compound; case; theory; length of the Cl–Ti bond formed in the reaction, in the product geometry [Å]; length of the S–O bond formed in the reaction, in the product geometry [Å]
bare anatase TiO2(101); ligand transfer O* + SOCl2 → O-SOCl* + Cl*, which hands Cl to a top Ti atom (originally bonded to 5 O), 1.55 nm² cell; r²SCAN+rVV10; 2.24; 1.54